DFT results

When the 1T-NiLi₂O₂ (0001) surface (film thickness 14.8 Å) is calculated with LDA (VWN), the maximum spin magnetic moment on a single atom is 1.510 μB. We ran DFT-PBEsol on GaRuSr₄O₈ [Cmmm] (remark: not the ground state) and found that its maximum spin magnetic moment on a single atom is 1.577 μB. We ran EV93 on Sn₄MnTe₅ [I4] (remark: not the ground state) and found that its maximum spin magnetic moment on a single atom is 4.295 μB. We ran DFT-HSE06 on the dittmarite-type KH₂MnPO₅ (1 0 0) surface (film thickness 5.7 Å) (remark: not the ground state) and found that its maximum spin magnetic moment on a single atom is 4.560 μB. We ran DFT-r2SCAN on a neutral vacant platinum site (6-fold site) in Pt₃MnO₆ [Cmmm] (supercell of 30 atoms) (remark: not the ground state; doubtful: the result may have an error that comes from the set-up or the analysis) and found that its maximum spin magnetic moment on a single atom is 3.785 μB. When TiSrF₅ [C2/c] is calculated with DFT-r2SCAN, the maximum spin magnetic moment on a single atom is 0.759 μB. When neptunium hexaboride (NpB₆) [P4/mmm] is calculated with PBEsol+SOC, the maximum spin magnetic moment on a single atom is 3.357 μB and the maximum absolute local orbital moment is 2.842 μB. When the NiSrTeO₆ (112̄0) surface [P312] (film thickness 5.0 Å) is calculated with DFT-HSE06, the maximum spin magnetic moment on a single atom is 0.894 μB.